Calculated properties

bare Si(100), with buckled dimers (p(2×2)), surface Si atom (bonded to H and 3 Si; 0.3 Å below the adsorbate-free surface's top heavy atom) beside reacted CF3COOH (split into C2F3O2 (on Si) and H (on Si)), coverage 0.85 per nm² / r2SCAN+rVV10 (remark: other products may be lower) / Si-H bond distance: 1.49 Å / shortest Si–Si bond length: 2.33 Å / largest bonded Si–Si distance: 2.38 Å
α-cristobalite SiO2(101) surface with 4.9 single silanol groups per nm², Si atom (in Cl2HSi; bonded to H and 2 Cl, and to O of the surface) of the adsorbed product of the step O-H* + SiHCl3 → O-SiHCl2* + HCl, θ = 0.61 nm⁻² / r2SCAN+rVV10 (remark: the product may have lower forms) / Si-H bond distance: 1.46 Å / min. Si-Cl bond distance: 2.04 Å / longest Si-Cl bond distance: 2.06 Å / Si–O(surf) bond length: 1.60 Å / vertical distance above the highest heavy atom of the adsorbate-free surface: 1.6 Å